According to HSE06, interstitial W in 3C-SiC (F-43m) (in the lowest form on its migration path) (remark: not checked against measurements) has a lowest principal value of the defect elastic dipole, q = +1, Fermi energy at the valence-band maximum (expansion positive) of 21.3 eV, an intermediate principal value of the elastic dipole tensor (positive = expansive) for charge state +1, Fermi level at the VBM of 36.3 eV and a maximum eigenvalue of the elastic dipole tensor P_ij for q = +1 and E_F = E_VBM (positive = expansive) of 36.3 eV.
According to B2GP-PLYP-D3(BJ)//ωB97X-D3(BJ), the gas-phase dissociative ionization e⁻ + IrF2 → IrF + F⁺ + 2 e⁻ (remark: not checked against measurements) has a thermochemical onset at 0 K of 22.19 eV.